First-principles data

crystal & case & theory & remark & result \\
\hline
interstitial fluorine impurity just beneath the (110) face of molybdenum & F coverage 5.3 atoms/nm² (3 per cell), most weakly bound atom at its most stable site 2.15–4.3 Å below the surface, the rest staying adsorbed & rev-vdW-DF2 & - & wavenumber ν̃ of the lowest of three localised fluorine vibrations in a static lattice 354 1/cm; F local vibrational mode (LVM) frequency, middle of three, host frozen 508 1/cm; F vib. freq. (fixed host, max. of 3 modes) 531 1/cm \\
atomic F on the Si-terminated IrSi(011) surface & axes b < a < c, the most weakly bound atom of an adsorbed layer of 10.2 F atoms/nm² (8 per cell), with the others left on the surface, most stable site & rev-vdW-DF2 & metastable, as a structure with another adatom moved lies lower & wavenumber ν̃ of the lowest of three localised fluorine vibrations in a static lattice 101 1/cm; F local vibrational mode (LVM) frequency, middle of three, host frozen 218 1/cm; F vib. freq. (fixed host, max. of 3 modes) 652 1/cm \\
transition state for diffusion of F into the Si-terminated C54-TiSi2(111) surface & axes a < b < c, 1.5 F atoms/nm², between its most stable site on the surface and that up to 2.15 Å deep & rev-vdW-DF2 & the clean surface is partly reconstructed & lower of the two F vibrational frequencies perpendicular to the path (host atoms fixed) 323 1/cm; higher of the two F vibrational frequencies perpendicular to the path (host atoms fixed) 468 1/cm \\
one additional F atom incorporated in an amorphous Ti42Si8N50 matrix & one structural model, energetically preferred site, distances to Ti: 2.08, 2.30, 2.31, 2.52 Å & r2SCAN & a learned potential made the glass & wavenumber of the lowest of three localised fluorine modes in a rigid host 155 1/cm; vibrational wavenumber of F in the frozen host (intermediate of three modes) 288 1/cm; ω_max of the three F vibrational modes in the frozen-host approximation 344 1/cm \\
subsurface F interstitial at the Si-terminated CoSi2(111) surface & F coverage 10.1 atoms/nm² (5 per cell), most weakly bound atom at its most stable site 2.58–5.16 Å below the surface, the rest staying adsorbed & rev-vdW-DF2 & - & wavenumber ν̃ of the lowest of three localised fluorine vibrations in a static lattice 201 1/cm; F local vibrational mode (LVM) frequency, middle of three, host frozen 355 1/cm; F vib. freq. (fixed host, max. of 3 modes) 431 1/cm \\